Q: What does DFT-PBEsol give for a Zr2PtNi(010) slab (space group #38) (thickness t = 6.7 Å)?
A: The work function is 3.63 eV.